With PET-OMat-S+D3(BJ) (machine-learned potential), we obtain for Cd2Zn3S4Se (space group R3m) a formation energy of -0.73 eV atom⁻¹.